Rb2RuI6 (space group Fm-3m); DFT (r2SCAN); maximum site-projected spin moment: 1.469 μB
tetragonal CsCaHF2 (space group #123); hybrid DFT (HSE06); average volume per atom: 19.0 Å³/atom
Fe6Co5Pd (space group P-3m1), Au substituting for Co (site 3 of 3), 1 in 15; DFT (r2SCAN); substitution energy: 1.55 eV
hexagonal ZrTaAlC (zirconium tantalum aluminum carbide) (space group #186), (10-10)-oriented surface, 5.5 Å film; hybrid DFT (HSE06); theoretical band gap: 0.00 eV
Ga3PAs2, (010)-cut slab, about 10 Å thick ({10-10} on the underlying hexagonal axes); TASK; E_vac − E_CBM: 3.38 eV
ThSi2-type YSi2, substitutional Gd impurity at the Y site, 1 in 10; DFT-PBEsol; mean density of states in a window of roughly ±0.4 eV centred on EF: 0.454 states/eV per atom; spin polarization near EF: -5.06 %; total spin magnetic moment of the cell: 6.753 μB; maximum site-projected spin moment: 6.917 μB
orthorhombic Fe-Co-Pt-Ni compound Fe3CoPtNi3 (space group #69), neutral Fe-on-Ni antisite (site 3 of 3), 32-atom cell, from the pure elements; hybrid DFT (HSE06) (remark: doubtful: it includes the strain energy of another functional's geometry); E_f: 0.67 eV
(0 1 0) monoclinic PbSnSSe surface (space group #8), 4.2 Å film; hybrid DFT (HSE06); theoretical band gap: 1.86 eV
cubic La-Cr-Ga compound La2CrGa6 (space group #225); hybrid DFT (HSE06) (remark: not the ground state); theoretical band gap: 0.00 eV
tetragonal Rh5Ge7 (rhodium germanide) (space group #107), neutral Ge-on-Rh antisite (5-fold site), 36-atom cell; HSE03; mean density of states in a window of roughly ±0.4 eV centred on EF: 0.298 states/eV per atom
rhombohedral Th2S2SeH2 (space group #166), two-dimensional crystal, 1 layer; HSE06+D3(BJ); theoretical minimum direct band gap: 3.885 eV; orientationally averaged effective hole mass (harmonic average): 0.901 m0
TiAg2Cu3Al4 (space group Cm), neutral B interstitial, 30-atom cell, from the pure elements; DFT-PBEsol; E_f: 1.05 eV
monoclinic La2Fe2Al2C (lanthanum iron aluminum carbide) (space group #12), (0 1 0)-oriented surface, 6.3 Å film; DFT (LDA); mean density of states in a window of roughly ±0.2 eV centred on EF: 1.204 states/eV per atom
rhombohedral Sr-Ir-Rh compound Sr2Ir3Rh (space group #166), neutral Ir-site vacancy, 24-atom cell; vdW-DF3-opt1; mean density of states in a window of roughly ±0.4 eV centred on EF: 1.051 states/eV per atom
Ru-Pt compound RuPt3, (110)-cut slab, about 10 Å thick ({100} on the underlying cubic axes); hybrid DFT (HSE06); work function: 5.50 eV
monoclinic Rh3Bi2Se2 (rhodium bismuth selenide) (space group #12); DFT (LDA); mean density of states in a window of roughly ±0.4 eV centred on EF: 0.507 states/eV per atom
Pt3CuAl6 (space group P3m1), (11-20) surface, 8.4 Å film; hybrid DFT (HSE06) (remark: doubtful); mean density of states in a window of roughly ±0.2 eV centred on EF: 0.284 states/eV per atom
orthorhombic BaSi (barium silicide) (space group #62), neutral Si-site vacancy, 32-atom cell, Si-rich; DFT-PBEsol; E_f: 1.69 eV
FeRu3P4 (space group C2); PET-OMat-S (machine-learned potential); average volume per atom: 13.5 Å³/atom
Ga3Al3PAs5 (space group Pmm2), neutral Ga vacancy (next to 3 As and 1 P), 24-atom cell, from the pure elements; DFT-PBEsol (remark: doubtful); E_f: 3.63 eV
(0 0 1) orthorhombic UPO4Cl surface (space group #63), 7.0 Å film; DFT-PBEsol (remark: doubtful: the gap is so narrow that the bands may be crossed or inverted); theoretical band gap: 0.10 eV
tetragonal Mg2ZnN2 (magnesium zinc nitride) (space group #139), (1 1 0)-oriented surface, 8.8 Å film; rev-vdW-DF2; ionization potential (IP): 4.56 eV
orthorhombic ZrNiSi (zirconium nickel silicide) (space group #44); DFT (r2SCAN); lattice parameter a: 3.934 Å; unit-cell edge length b: 6.656 Å; cell length c: 6.871 Å; calculated density: 6.572 g/cm3; mean nearest-neighbour distance: 2.452 Å; shortest nearest-neighbor distance: 2.292 Å
Y6CuBi2 (space group P31m), neutral Bi-on-Y antisite (11-fold site), 27-atom cell, from the pure elements; hybrid DFT (HSE06) (remark: doubtful: it includes the strain energy of another functional's geometry); E_f: 0.36 eV
tetragonal KBH4 (space group #137); SG4; heat of formation: -0.34 eV/atom [experiment: KBH4 (Fm-3m): formation enthalpy = -227.4 kJ/mol (298 K)]
tetragonal Ni3Pt5Si4 (nickel platinum silicide) (space group #121); DFT-PBEsol; polycrystalline longitudinal sound velocity: 4.734 km/s; transverse sound velocity vt of the polycrystalline aggregate: 1.971 km/s; Debye temperature from elastic constants: 274.4 K
TaWC2, (11-20) film, about 7 Å thick, with Ti for the outermost Ta; hybrid DFT (HSE06); mean density of states in a window of roughly ±0.2 eV centred on EF: 0.242 states/eV per atom; spin polarization near EF: 12.07 %; maximum site-projected spin moment: 0.198 μB
HP2-SiS2, substitutional Rh impurity at the Si site (site 3 of 3), 1 in 12; r2SCAN+D3(BJ); theoretical energy separation between the highest filled and lowest empty states: 0.552 eV
monoclinic VSCl (space group #12), two-dimensional crystal, 1 layer; r2SCAN+D3(BJ); ionization potential (IP): 5.91 eV
NbMoSn2S8 (space group Pmm2); HISS; mean density of states in a window of roughly ±0.4 eV centred on EF: 0.251 states/eV per atom
Tl4ZnHgSn2S8 (space group P2); DFT (r2SCAN); orientationally averaged effective hole mass (harmonic average): 0.887 m0; alloy formation enthalpy from the C2 parent compounds Tl2HgSnS4 and Tl2ZnSnS4: 14.00 meV/atom
trigonal Ca2MgS3 (calcium magnesium sulfide) (space group #164), (10-10)-oriented surface, 10.1 Å film; MS0; ionization potential (IP): 5.26 eV